Computed values

Calculations on the (110) face of intermetallic Ag<sub>2</sub>Cu<sub>7</sub> [#71] (4.2 Å thin film) with DFT (LDA) yield a work function φ of 5.08 eV. Calculations on the (11-20) face of intermetallic Cu<sub>6</sub>Zn [#148] (10.1 Å thin film) with BEEF-vdW yield a work function φ of 4.59 eV. Calculations on a vanadium dopant on a molybdenum site in a sheet of MoTe<sub>2</sub> (molybdenum telluride) (substitution level 1/12) with DFT-PBEsol yield a work function φ of 4.95 eV. Calculations on the (100) face of intermetallic Mg<sub>5</sub>In [#38] (8.1 Å thin film) with r²SCAN+SOC yield a work function φ of 3.49 eV. With DFT (r2SCAN), we obtain for the (10-10) face of Hf<sub>3</sub>Ir<sub>3</sub>GaGe<sub>2</sub> (hafnium iridium gallium germanide) [#189] (11.3 Å thin film) a work function φ of 4.12 eV. With HISS, we obtain for the (001) surface of Pd8AuIn2 [Immm] (18.0 Å film) a work function φ of 4.77 eV. Calculations on the (10-10) surface of Y6MoSb2 [P-62m] (7.0 Å film) with BEEF-vdW yield a work function φ of 3.20 eV. With r²SCAN+SOC, we obtain for the (10-10) face of intermetallic Ti<sub>2</sub>TaRu<sub>6</sub>Al<sub>3</sub> [#164] (3.7 Å thin film) a work function φ of 4.28 eV.